Computed values

Task: estimate the G0W0@r2SCAN, with the vacuum from r2SCAN result for the (100) facet of GaSiO3 [C2/c].
Answer: ionisation energy by G0W0 at the most stable face 7.04 eV and electron affinity by G0W0 at the most stable face 1.56 eV